Simulation summary

compound & symmetry & method & C$_{44}$ [GPa] & Poisson's ratio (Voigt–Reuss–Hill average) & longitudinal acoustic velocity (polycrystalline average) [km s⁻¹] & transverse elastic wave velocity in the polycrystal [km s⁻¹] & Debye temperature Θ$_{D}$ from the average sound velocity [K] \\
\hline
trigonal CaTiSeO$_{6}$ & P312, No. 149 & SevenNet-l3i5 (machine-learned potential) & 35.71 & 0.307 & 6.472 & 3.418 & 490.9 \\